Formula  Space group  System  Theory  Remark  Ionization potential (IP) [eV]
BaCu₂Se₂  Pnma, no. 62  (001)-oriented surface, film 10.6 angstroms in thickness  HSE12s  -  3.49
scotlandite (PbSO₃)  -  (010)-oriented surface, film 10.6 angstroms in thickness  LDA  -  6.36
Cs2Li3I5  C2/m  (010) surface, 4.7 Å film  r²SCAN  -  6.41
IrPTe  P2₁/c, no. 14  (001)-oriented surface, film 9.1 angstroms in thickness  r²SCAN  -  4.70
PtS₂  Pbca, no. 61  ultrathin sheet, 4-layer slab  sX-LDA  -  6.02
AuAlS₂  C2/c, no. 15  (001)-oriented surface, film 8.8 angstroms in thickness  r²SCAN  -  5.91
Hg2Zn2S3Te  P3m1  (11-20) surface, 6.1 Å film  LDA  -  5.64
In₄AlAs₃Sb₂  Cm, no. 8  (010)-oriented surface, film 6.5 angstroms in thickness  r²SCAN  -  5.11
HRhS₂  -  ultrathin sheet  vdW-DF3-opt2  -  5.66
antifluorite Li₂S  Fm3̄m, no. 225  (110)-oriented surface, film 8.0 angstroms in thickness  PBEsol  -  5.37
TeAsCl  -  point defect V_Te⁰ in a sheet, 36-atom host supercell  WC  doubtful  5.93
NiV₂O₆  Amm2, no. 38  (010)-oriented surface, film 10.7 angstroms in thickness  mBEEF  -  7.96